B3LYP predicts that the (010) surface of Y2Sc3AlN6 [C2/m] (9.7 Å film) has an electron affinity (EA) of 1.44 eV.
HSE06@PBE predicts that a (110) slab of BYNO (Ba2YNbO6) [Fm-3m, No. 225] (film thickness 9.0 Å) has an electron affinity (EA) of 2.66 eV.